Computed values

Crystal; Symmetry; Case; Theory; Remark; Result
the aqueous equilibrium [Co(C2H3N3)(H2O)5]³⁺ ⇌ [Co(C2H3N3)(OH)(H2O)4]²⁺ + H⁺; -; ligand, in any protonation state: 1,2,4-triazole; ωB97M-V/SMD//B3LYP-D4 with 12 explicit outer waters plus a DLPNO-CCSD(T) correction found without them; "the same calculation in ωB97M-V/SMD missed its lab check; the method's mean absolute error on like measurements is 1.9 log units"; ionisation constant pKa at 25 °C 1.7
the reactant complex of the gas-phase reaction HfCp2Cl2 + Si(OH)(NH2)3 → Hf(OSi(NH2)3)CpCl2 + CpH; -; "singlet; second reactant: a molecular model of a silanol on nitride; surface modeled: silicon nitride"; PW6B95-D3(BJ)//ωB97X-D3(BJ); not checked against measurements; H − H(separated reactants) at 298 K -45.6 kJ/mol
isolated system of one neutral cadmium atom and one neutral hafnium atom; -; spin-polarized (unrestricted), lowest state found; scalar-relativistic CCSD(T); unlike r2SCAN's; number of unpaired electrons (n_α − n_β) at r = 2 Å 2
monoclinic ZrO₂; P2₁/c; Al_{Zr}–F_{O} center, charge 0, on the O site with 3 Zr at 2.05 to 2.16 Å, atom: Zr with 6 O at 2.04 to 2.25 Å and 1 F at 2.20 Å, 2.2 Å from the defect; r2SCAN ΔSCF; such values missed their lab check, which had only other elements; "Zr 3d core-electron binding energy shift (ΔCEBE) relative to the pristine lattice 0.29 eV; Zr 3d initial-state CLS vs. defect-free bulk 0.26 eV; final-state relaxation contribution to the Zr 3d BE shift from the perfect-lattice value 0.03 eV"
gaseous imidazole; -; "C atom (bonded to H, C and N; the higher in binding energy of 2 such), one molecule in free space"; r2SCAN ΔSCF on r2SCAN+rVV10 geometries; -; "C 1s photoelectron peak position on a vacuum-referenced binding-energy scale calibrated with one experimental line 291.27 eV; ΔE_B(C 1s) relative to C bound to 4 H in CH₄(g) 0.43 eV; initial-state contribution to the carbon 1s chemical shift from carbon with 4 bonded hydrogen neighbours in CH₄ vapour 1.44 eV; C 1s BE shift due to final-state effects, referenced to C with 4 bonded H neighbors in CH₄ vapor -1.01 eV"
a-Si₃N₄ with 4.3 NH₂/nm² and 4.3 NH/nm²; -; "reaction C5H9O2* + H2 → tBuCOOH + H* at a full inhibitor layer of pivalic acid (bound by tBuCOOH + NH2* → C5H9O2* + NH3; 3.4 per nm²), 1.16 nm² supercell, gas pressure 10 Pa"; transition-state theory on ωB97M-V//r2SCAN+rVV10; "r2SCAN+rVV10 missed its lab check on layers' densities and losses; a higher saddle may lie on the way; its edge-sharing tetrahedra may be unusually reactive; one patch of a glass that a learned potential made; the loss may only thin the layer; the slab has a lower form"; "lg(r_net / s⁻¹) per site, competing pathways excluded, T = 150 °C -22.6; lg(r_net / s⁻¹) per site, competing pathways excluded, T = 250 °C -18.0; lg(r_net / s⁻¹) per site, competing pathways excluded, T = 350 °C -14.8; lg(r_net / s⁻¹) per site, competing pathways excluded, T = 450 °C -12.5"
isolated system of one neutral potassium atom and one neutral strontium atom; -; state: lowest found, energy reference: free atoms; scalar-relativistic r2SCAN; not checked against measurements; "V(r = 2 Å) 6.201 eV; V(r = 2.2 Å) 3.727 eV; V(r = 2.4 Å) 2.388 eV; V(r = 2.6 Å) 1.602 eV; V(r = 2.8 Å) 1.097 eV; V(r = 3 Å) 0.759 eV"
Ru(0001) with one fcc-bound H atom per top-layer Ru atom; -; "C atom (in C11H24N3Zr, which has no bond to the surface; bonded to H, 2 C and Zr; one of 5 alike) of reacted ZrCp(NMe2)3 (turned into C11H24N3Zr (with H from the slab, with no bond to the surface)), adsorption density 0.99 nm⁻²"; r2SCAN ΔSCF on r2SCAN+rVV10 geometries; "not checked against measurements; other products may be lower; the hole is probably overscreened in this small cell; a charge-transfer final state, so the main line may lie higher"; "core-level C 1s binding-energy shift (relative to C bonded to H, 2 C and Zr in gaseous ZrCp(NMe2)3, after adding the adsorbate-free surface's work function) 0.83 eV; final-state (screening) part of the C 1s shift (relative to C bonded to H, 2 C and Zr in gaseous ZrCp(NMe2)3, after adding the adsorbate-free surface's work function) -1.48 eV"
amorphous Al₂O₃ with 7.2×10¹⁴ OH/cm²; -; "reaction O-H* + Hf(NMe2)4 → O-Hf(NMe2)3* + HNMe2 (Hf(NMe2)4 = tetrakis(dimethylamido)hafnium) at a full inhibitor layer of butylphosphonic acid (bound by BuPO3H2 + OH* → PC4H10O3* + H2O; 5.4 per nm²), 1.11 nm² supercell, gas pressure 10 Pa"; transition-state theory on r2SCAN+rVV10; "not checked against measurements; from a constrained structure, not a true saddle; one patch of a glass that a learned potential made; the reference layer relaxed to a lower form; the slab has a lower form; with estimated vibrations"; "log10 of the forward prefactor in s⁻¹ at 250 °C, with the adsorbed state as the initial state 9.9; log10 of the first-order rate constant for reaction of the adsorbed species, in s⁻¹, at 250 °C -125.8"
InGaZnO₄ quenched into the amorphous state at 3 K ps⁻¹; -; "O atom (bonded to 1 Ga and 2 Zn; 3.01 Å from the defect) at interstitial H (charge -1; as a hydroxyl; nearest metals Zn at 2.5 Å, Ga at 2.7 Å, Ga at 2.8 Å, Zn at 2.8 Å and In at 2.9 Å)"; HSE06 on r2SCAN geometries; "such values missed their lab check; a learned potential made the glass; metals trap two of the electrons, and in HSE06 such forms are almost never as stable as charge +1"; nuclear quadrupole coupling constant C_Q of ¹⁷O 5.56 MHz
gas-phase reaction CoCp(CO)(PH3) → CoCp(CO) + PH3; -; -; a collision-limit estimate on CCSD(T)//PBE0-D3(BJ); "not checked against measurements; a large T1 diagnostic"; "upper bound on log10(k∞/s⁻¹) at 200 °C 3.9; upper bound on log10(k∞/s⁻¹) at 300 °C 6.4; upper bound on log10(k∞/s⁻¹) at 400 °C 8.2"
Cu substituted at the Ta position in non-crystalline Ta₄N; -; mean value over the sites sampled; RPBE on r2SCAN geometries; "not checked against measurements; a learned potential made the glass"; substitution energy with bulk Cu and bulk Ta as reference states 0.93 eV
non-polar orthorhombic (Pbcn) Hf0.75Zr0.25O2 with uncompensated vacancies on 1.56% of the O sites; -; fully relaxed, single Hf₂₄Zr₈O₆₃ SQS; r2SCAN+rVV10; not checked against measurements; relative energy with respect to the ferroelectric Pca2_1 phase 94.1 meV per formula unit
gas-phase reaction GaF2(OH) → GaF(OH) + F; -; -; ωB97M-V//PBE0-D3(BJ); not checked against measurements; "BDE at 298 K 504.6 kJ/mol; Gibbs free energy of reaction at 298 K and 1 bar 464 kJ/mol; Gibbs free energy of reaction at 500 K and 1 bar 436 kJ/mol; Gibbs free energy of reaction at 700 K and 1 bar 408 kJ/mol"
ferroelectric orthorhombic HfO₂; -; Si_{Hf} defect, lowest-energy configuration for each charge state; DD-r2SCAN; not checked against measurements; "Ω_rel for q = +1 with E_F at the valence-band maximum -2.4 Å3; defect relaxation volume in charge state +1 at E_F = E_CBM -0.6 Å3"
non-crystalline In–Ga–Zn oxide with [In]:[Ga]:[Zn] = 4:1:1; -; "In atom (neighbours O at 2.08, 2.19, 2.20, 2.21 and 2.25 Å; nearest metal Zn at 3.01 Å; 5.06 Å from the defect) at an O vacancy (charge +1; the missing O was bonded to 2 In and 1 Ga; nearest metals In at 1.9 Å, In at 2.0 Å, Ga at 2.8 Å, In at 3.2 Å and In at 4.0 Å)"; r2SCAN; "a learned potential made the glass; it may ionize in a larger cell; this form is never the stable one in HSE06"; "site-projected s spin magnetisation (PAW sphere) 0.003 electrons; atomic p spin population (PAW sphere) 0.001 electrons; n_d↑ − n_d↓ in the atom's PAW sphere 0.000 electrons"
calcium-doped ZrO₂ in the polar Pca2_1 phase, Ca on 3.12% of cation sites with compensating V_O on 1.56% of O sites; -; (111) thin film under 0% epitaxial strain, equal biaxial, one Zr₃₁CaO₆₃ SQS supercell, single-domain, Cartesian 1 along the longest lattice vector of the polar cell, 3 along +P with fluorite as the zero of polarization; LDA; not checked against measurements; "second-order elastic constant C44 81 GPa; second-order elastic constant C55 84 GPa; second-order elastic constant C66 117 GPa"
the gas-phase dissociative electron attachment e⁻ + Ag(CNMe) → Ag⁻ + CNMe; -; CNMe: methyl isocyanide; B2GP-PLYP-D3(BJ)//ωB97X-D3(BJ); not checked against measurements; reaction threshold energy from thermochemistry at 0 K -0.86 eV
CH₃CNCH₃(a) → CH₃CNCH₂(a) + H(a) on the Al-terminated (001) face of θ-CuAl₂; -; -; rev-vdW-DF2; this method missed its lab check; activation energy (E_a) relative to the adsorbed reactant state 0.85 eV
F/H-terminated AlN(10-10) (one F per surface Al, one H per surface N); -; etch step *Al + *NH + HCl(g) + H2O(g) → *Al-Cl + *NH-H + H2O(g) (HCl splitting its H-Cl bond over Al and NH, with H2O as the proton's relay), lateral cell size: 0.93 nm²; r2SCAN+rVV10; not checked against measurements; "E_coads (both molecules before reaction, negative when bound) -1.14 eV; ΔE_rxn with reactants and products at infinite separation 1.57 eV; final-state energy relative to the separated reactants (products still adsorbed) 0.90 eV"
amorphous MgSiO3; -; reaction Mg-O + HF → Mg-F + H-O of one molecule with one Mg-O bond, lowest found in a search over such bonds; rev-vdW-DF2 on r2SCAN+rVV10 geometries; "the same calculation in r2SCAN+rVV10 missed its lab check on reaction energies; a learned potential made the glass; the search is unsure in glasses with a metal"; product-state energy with the free molecule plus empty glass as the zero of energy (negative = more stable) -1.63 eV
pristine W(110); -; O atom (bonded to C, and to 2 W of the surface) of intact adsorbed acetic acid, adsorption density 0.88 nm⁻²; r2SCAN on r2SCAN+rVV10 geometries; at best metastable, as a reacted form is lower; "ground-state Bader charge of O -1.16 e; final-state Bader charge of O, including the core-hole charge -0.76 e; core-hole-induced increase in the adsorbate's Bader electron count (overestimates CT) 0.58"
gas-phase DI process e⁻ + Hf(SiH₃)₄ → Hf(SiH₃)₃⁺ + SiH₃ + 2e⁻ accompanied by isomerization of the fragment ion; -; -; r2SCAN-D4//ωB97X-D3(BJ); not checked against measurements; reaction threshold energy from thermochemistry at 0 K 9.08 eV
zinc-blende SiGe; F-43m; vacancy of Ge, an ordered alloy, charge -1, spin 1/2, about Cs symmetry, nucleus: Ge with 4 Si at 2.40 to 2.42 Å, 6.26 Å from the atom with the most spin; r2SCAN on HSE06 geometries; "a lower, rearranged state exists; the state is in doubt; the ground state is unsure; the isotropic part lacks core polarization"; "isotropic ⁷³Ge hyperfine constant -4.06 MHz; ⁷³Ge anisotropic hf coupling A_aniso (A∥ = A_iso + 2A_aniso) -0.92 MHz"